First-principles data

- ZnSc4Ga2GeS12 (P21): r2SCAN meta-GGA volume per atom 23.1 Å^3/atom
- Sr3CaPt2 (C2/m): r2SCAN meta-GGA mass per unit volume 5.54 g/cc, energy above the lowest-energy combination of other phases 22 meV per atom, E_coh 3.86 eV/atom, N(E_F) 0.33 per eV per atom
- MgIn₂SiP₄ (No. 121): r²SCAN+rVV10 K_0 75 GPa
- La₃Si₂(101̄1) (No. 148): r2SCAN meta-GGA surface energy 0.77 J m⁻²
- La12Ru36Si23N (P-6m2): r2SCAN meta-GGA volume per atom 16.5 Å^3/atom
- Y4TaN5 (I4): r²SCAN+rVV10 magnetic moment per atom 0.00 Bohr magnetons per atom
- AlRhO₃ (No. 194): r2SCAN meta-GGA magnetic moment per atom 0.00 Bohr magnetons per atom
- Sr₇ZnMn₁₆F₄₈ (No. 162): HSE06 hybrid DFT volume per atom 15.0 Å^3/atom
- TiV₂O₇ (No. 205), He interstitial: r2SCAN meta-GGA binding energy E_b of one inserted He atom -0.15 eV, partial atomic volume of a single added He atom -12.6 Å^3, He-induced change in net cell magnetic moment (one atom added) 0.00 μB
- Ni2GeAs (P-6m2), slab: large: RPBE energy of hydrogen adsorption with the revised Perdew–Burke–Ernzerhof (RPBE) functional 0.01 eV
- Ti₃Sn₂B₄(0001) (No. 164): GGA-PBEsol surface energy 0.57 J m⁻²
- CuMg₃AlTe₅ (No. 1): HSE06 hybrid DFT calculated direct band gap 2.67 eV
- ThScBi(112) (No. 139): r²SCAN+rVV10 surface energy 1.13 J m⁻²
- YHfRe₃Os(213̄0) (No. 186): r2SCAN meta-GGA surface energy 2.66 J m⁻²
- Cu₃GaAl₈O₁₅ (No. 8): r2SCAN meta-GGA magnetic moment per atom 0.00 Bohr magnetons per atom
- HfSb₆SiTe₁₂ (No. 156): r²SCAN+rVV10 mass per unit volume 6.24 g/cc, energy above the lowest-energy combination of other phases 59 meV per atom, E_coh 3.12 eV/atom